When rock salt Zn0.67Mg0.33O with Ga on 8.33% of the cation sites and compensating vacancies on 4.17% of the cation sites (stress-free, one quasi-random Zn26Mg16Ga4O48 cell) is calculated with DFT-r2SCAN (remark: not checked against measurements), the lattice parameter a is 4.236 Å.
When zinc blende GaN with Mg on 12.5% of the cation sites and Mo on 4.17% of the cation sites (stress-free, one quasi-random Ga40Mg6Mo2N48 cell) is calculated with DFT (LDA) (remark: not checked against measurements), the lattice parameter a is 4.496 Å.
When layered hexagonal phase of GaN containing zinc at 8.33% and hafnium at 8.33% of the cation sites, constrained to stay flat (in-plane cell vectors of the wurtzite phase's (0001) plane scaled by +2% biaxial strain, one special quasi-random Ga40Zn4Hf4N48 cell) is calculated with DFT-PBEsol (remark: not checked against measurements), the lattice parameter a is 3.288 Å and the unit-cell parameter c is 4.853 Å.
When a perovskite superlattice with BaTiO3 and BaSnO3 layered parallel to the (111) plane (period of 2 + 2 cation planes, relaxed to zero stress, R-3m, pseudocubic frame with a ≤ b ≤ c) is calculated with DFT (LDA) (remark: not checked against measurements), the lattice parameter a is 4.011 Å, the b lattice parameter is 4.011 Å, the c-axis length is 4.011 Å, the cell volume per formula unit is 64.52 Å^3 and the mean bridging-anion bond angle between neighbouring octahedra is 179.9 degrees.